First-principles data

With r²SCAN, we obtain for RuB2 on Ga2AsSb(110) an energy per unit interface area of 1.18 J m-2.